First-principles data

1. α-cristobalite SiO₂(101) at a hydroxyl coverage of 4.9 nm⁻² (one OH per silanol Si), reaction O-Sn(NMe2)2(OH)* + H2O → O-Sn(NMe2)(OH)2* + HNMe2 (co-reactant's ligand exchange; following O-H* + Sn(NMe2)4 → O-Sn(NMe2)3* + HNMe2 and then O-Sn(NMe2)3* + H2O → O-Sn(NMe2)2(OH)* + HNMe2; the grafted Sn is bonded to one O of the surface), periodic cell with a 1.63 nm² cross section: HSE06-D3(BJ)//r2SCAN+rVV10 post-reaction slab LUMO (vs. vacuum, any volatile product removed) -2.09 eV